r2SCAN gives YPdSn (P-62m, #189) a first-neighbor distance r(Pd–Sn) of 2.79 Å and a first-neighbor distance r(Y–Sn) of 3.07 Å. r2SCAN gives BaNiIn (C2/m, #12) a shortest Ni–Ni distance of 2.53 Å, a first-neighbor distance r(Ni–In) of 2.58 Å and a first-neighbor distance r(Ba–Ni) of 2.99 Å.